Computed values

According to DFT-r2SCAN, Ti<sub>8</sub>MnCu<sub>3</sub> [P4/mmm, tetragonal] has a computed band gap E<sub>g</sub> of 0.00 eV.